Computed values

Compound; Symmetry; Theory; Remark; Magnetic moment per atom [Bohr magnetons per atom]; observed
Gd8C8Br3; Pmm2, #25; r2SCAN+rVV10; -; 0.0; -
YRhIrSi2; P4/nmm, #129; r²SCAN; -; 0.0; -
CaGdAg2Ge2; P3m1, #156; GGA-PBE; -; 0.0; -
LiBaAs; P6_3/mmc, #194; r2SCAN+rVV10; -; 0.0; -
Zr2Cu; Fddd, #70; r²SCAN; -; 0.0; -
GaGeI5; P-1, #2; r2SCAN+D4; -; 0.0; -
Cs2OsO4F2; R3; r²SCAN; -; 0.0; -
TaBr2F2; P2_1/c, #14; r2SCAN+rVV10; -; 0.0; -
ZrFeNi4; F-43m, #216; r²SCAN; -; 0.7; -
CaH(BH4); C2/m, #12; GGA-PBEsol; -; 0.0; -
LaCoO3; R3m; r2SCAN+U; the magnetic order is undecided; 0.4; LaCoO3 (phase not stated): saturation moment per atom 0.12 μB (10 K, tensile-strained epitaxial film on LSAT(110), magnetization curve)
(NH4)2V2HCl5; Pm, #6; r2SCAN+rVV10; -; 0.0; -